Calculated properties

compound  symmetry  system  method  remark  result
hexagonal Hf₂TiSnB₄  P-6m2, No. 187  -  r²SCAN  -  mean atomic volume 12 Å³ per atom
monoclinic Tl₂Si₂O₇  C2/m, No. 12  -  r²SCAN  -  shear modulus 44 GPa; modulus of elasticity 120 GPa
cubic Pd₃Se₄  Fd-3m, No. 227  -  optB86b-vdW  -  mass per unit volume 7.16 g cm⁻³; energy above the lowest-energy combination of other phases 34 meV atom⁻¹; electronic DOS g(EF) 0.51 per eV per atom
rhombohedral TiW₂C₃  R-3m, No. 166  -  r²SCAN  -  mass per unit volume 12.32 g cm⁻³; cohesive energy per atom 7.62 eV/atom; electronic DOS g(EF) 0.226 per eV per atom
orthorhombic Zr₃GeC  Cmcm, No. 63  spin-orbit: if heavy  r²SCAN  -  300 K resistivity of 8-nm-wide square nanowires from r2SCAN, corrected for spin-orbit interaction where applicable 26.1 μΩ·cm
GdAgTi2O6  Pmc21  -  r²SCAN  -  mean atomic volume 11 Å³ per atom
rhombohedral calcium titanium oxide (CaTiO₃)  R3c, No. 161  -  r²SCAN  without LO-TO splitting  maximum zone-center phonon frequency (no LO-TO splitting) 832 1/cm
monoclinic gallium niobate (GaNbO₄)  C2/m, No. 12  -  Meep, on r2SCAN with the gap of HSE06  -  wire grid polariser extinction ratio (ER) at 193 nm 35.7 dB; TM transmittance of the wire grid at 193 nm 16 %
pyrite-type germanium oxide  -  carriers: electrons  full matrix elements in PBEsol, on HSE06's bands  -  electron mobility μe (full matrix elements) 630 cm² V⁻¹ s⁻¹
monoclinic K₆NaGeVO₈  P2₁, No. 4  temperature: 300  Boltzmann equation in PET-MAD, on a structure that the potential relaxed and DFT didn't  -  orientationally averaged κph at T = 300 K from the BTE with MLIP force constants 0.68 W m⁻¹ K⁻¹; highest principal lattice thermal conductivity at 300 K from the Peierls–Boltzmann equation with a machine-learned force field 0.79 W m⁻¹ K⁻¹; smallest eigenvalue of κ_lat (ML potential, phonon BTE, T = 300 K) 0.59 W m⁻¹ K⁻¹; max/min LTC anisotropy at 300 K (MLIP-BTE) 1.34; κL,avg (300 K, isotopically pure, BTE, MLIP) 0.69 W m⁻¹ K⁻¹; mode-averaged relative phonon linewidth ⟨Γ/ω⟩ (MLFF + BTE, 300 K) 7.44 %
tetragonal PaSn₄ (1 2 1) surface  I4/m, No. 87  -  r²SCAN  -  surface energy per unit area 0.7 J m-2
rhombohedral YBiSe₂  R-3m, No. 166  -  r2SCAN+rVV10  -  current spin polarization P (majority minus minority) 0.00 %; vF (rms) 9.30 10⁵ m/s; lowest intraband plasma frequency over all polarization directions 0.52 eV; ρλ product 35.3 10⁻¹⁶ Ω m²; ρ × λ (best axis) 23.7 10⁻¹⁶ Ω m²; plasma frequency along the a axis 4.40 eV